With HSE06, we obtain for Na3Sc3TiS8 (No. 166) a calculated least direct gap of 1.99 eV and a calculated band gap with spin-orbit coupling of 1.96 eV.
Calculations on NiZnGe (No. 129) with r²SCAN yield a resistivity times mean free path along worst axis of 9.70 ×10⁻¹⁶ Ω m².
With HSE06, we obtain for LiFeF3 (No. 11) a sizes of the largest moments within atomic spheres (Fe) of 3.46 μB.
Calculations on Fe3Co3Si2 (No. 47) with r²SCAN yield a log moment slope with log volume of 0.53 and a hydrostatic bulk modulus of 226 GPa.
Calculations on SrAg5Sn7 (No. 44) with r²SCAN yield an electrons per atom (filled shells, Ag 4d) of 9.8, a band centre from the Fermi level (filled shells, Ag 4d) of -5.22 eV, an electrons per atom (filled shells, Sn 5s) of 1.7, a band centre from the Fermi level (filled shells, Sn 5s) of -7.05 eV, an electrons per atom (filled shells, Sn 5p) of 2.7 and a band centre from the Fermi level (filled shells, Sn 5p) of -3.18 eV.
Calculations on Hg4OF6 (No. 186) with r²SCAN shifted to the HSE06 gap yield a refractive index at 589 nm (across c) of 2.06 and a refractive index at 589 nm (along c) of 2.05.
With r²SCAN with spin–orbit coupling, we obtain for barium indium oxide (No. 12) a valence spin splitting of 0.00 meV, a valence spin splitting coefficient α of 0.00 eV Å, a conduction spin splitting of 0.00 meV and a conduction spin splitting coefficient α of 0.00 eV Å.
With r²SCAN, we obtain for Na4AgPd3O8 (No. 12) a mean spins with what they induce (Ag) of 1 μB.
With HSE06, we obtain for Na3PaF7 (Cm) a calculated band gap of 2.97 eV.
Calculations on NiMnSe2 (No. 164) with r²SCAN yield a hole mass (in the ab plane) of 0.73 m_e and a hole mass (along c) of 0.44 m_e.
Calculations on C11H12O6 (P-1) with r²SCAN+rVV10 yield a nearest neighbours (H–O) of 1.01 Å, a nearest neighbours (C–H) of 1.08 Å, a nearest neighbours (C–O) of 1.23 Å and a nearest neighbours (C–C) of 1.38 Å.
Calculations on Ra6NpO8 (No. 225) with r²SCAN yield a magnetic moment of 0.19 μB per atom.
Calculations on Ca2GaIrO6 (P21/c) with r²SCAN yield a mean Bader charge (Ca) of 1.60 e, a mean Bader charge (Ga) of 2.03 e, a mean Bader charge (Ir) of 2.01 e and a mean Bader charge (O) of -1.21 e.
Calculations on K2SrCdBiSb (No. 26) with r²SCAN+rVV10 yield an energy above hull of 0.0 meV/atom, a cohesive energy of 2.48 eV/atom, a density of 4.96 g/cm³ and a formation energy with spin-orbit coupling of -0.732 eV/atom.
With r²SCAN, we obtain for Ca6Ag2In (No. 71) a nearest neighbours (Ag–Ag) of 2.83 Å, a nearest neighbours (Ca–Ag) of 3.03 Å and a nearest neighbours (Ca–In) of 3.35 Å.
Calculations on ordered LaPt2In0.5Al1.5 (No. 115) with r²SCAN yield a states at Fermi level with spin-orbit coupling of 0.63 per eV per atom.
With r²SCAN, we obtain for Y4CoB14 (No. 128) a shear modulus of 163 GPa, a Young's modulus of 381 GPa, a Poisson ratio of 0.17, a density of 4.81 g/cm³, a hydrostatic bulk modulus of 190 GPa and a universal anisotropy index of 0.07.
Calculations on Ti2FePdCu2Al2 (No. 115) with r²SCAN yield a states at the Fermi level per eV per atom of its element (Ti 3d) of 1.30, a states at the Fermi level per eV per atom of its element (Fe 3d) of 0.40, a states at the Fermi level per eV per atom of its element (Pd 4d) of 0.20, a states at the Fermi level per eV per atom of its element (Cu 3d) of 0.23 and a states at the Fermi level per eV per atom of its element (Al 3p) of 0.34.
With HSE06, we obtain for Ba2Fe2OS2F2 (No. 139) a calculated least direct gap of 3.20 eV.
With r²SCAN, we obtain for NiZn2 (P4/mmm) a states at the Fermi level of 0.33 per eV per atom.
With r²SCAN, we obtain for Gd2Nb3Ge4 (No. 62) a largest spin moment within a sphere of 7.07 μB, a mean spin splitting in the top 1 eV of filled states of 0.019 eV, a mean spin splitting in the bottom 1 eV of empty states of 0.031 eV and a best other order less best altermagnet of -0.1 meV per magnetic atom.
Calculations on Ca3InSn2 (No. 123) with r²SCAN yield an interband ε2 (3 eV) of 9.1 and an interband ε2 (5 eV) of 5.1.
Calculations on LaPuBr6 (No. 148) with r²SCAN+rVV10 yield an electron effective mass of 18.00 electron masses.
Calculations on Mg2CrV3O8 (R-3) with r²SCAN+U shifted to the HSE06 gap yield a refractive index at long wavelengths of 2.04, an electronic permittivity of 4.16, a refractive index at 589 nm of 2.13, a birefringence at long wavelengths of 0.082, a birefringence at 589 nm of 0.145 and a Abbe number of 11.
With r²SCAN with spin–orbit coupling, we obtain for NaTc12Br25 (No. 2) a valence spin splitting of 0.00 meV, a valence spin splitting coefficient α of 0.00 eV Å, a conduction spin splitting of 0.00 meV and a conduction spin splitting coefficient α of 0.00 eV Å.
With r²SCAN, we obtain for V2Mn3Ga (No. 65) a plasma frequency of 3.81 eV, a rms Fermi velocity of 4.36 ×10⁵ m/s, a resistivity times mean free path of 16.5 ×10⁻¹⁶ Ω m², a lowest plasma frequency of 3.71 eV, a highest plasma frequency of 3.87 eV and a resistivity times mean free path along best axis of 15.0 ×10⁻¹⁶ Ω m².
With r²SCAN+rVV10, we obtain for AgSn2Sb2 (No. 12) a volume of 27.7 Å³ per atom.
Calculations on Cs2KCeBr6 (Fm-3m) with r²SCAN+U yield a magnetisation of 0.027 T.
With r²SCAN+U+rVV10, we obtain for MnSn3Br6Cl2 (No. 12) a nearest neighbours (Mn–Br) of 2.69 Å and a nearest neighbours (Sn–Cl) of 2.83 Å.
With r²SCAN+U, we obtain for BiMnVO5 (No. 2) an elastic constant (C45) of 20.8 GPa, an elastic constant (C46) of 0.5 GPa and an elastic constant (C56) of 6.0 GPa.
Calculations on VOBrCl (No. 5) with HSE06 yield a calculated band gap of 2.78 eV.
With HSE06, we obtain for Cs2KWF6 (No. 166) a calculated band gap of 2.65 eV.